First-principles data

Q: What does r2SCAN + T-matrix and Boltzmann transport give for Si on Ga's site in ZnInGaO4 (space group R3m) (ordered model, charge +1, no free-carrier scattering, 1e20 defects/cm³, 300 K, relaxation-time approximation) (remark: this method missed its lab check on dopants that give free carriers; the defect's scattering is probably a little low; the real, disordered material conducts heat much less well)?
A: The mean free path below which phonons carry 50% of the heat is 170 nm.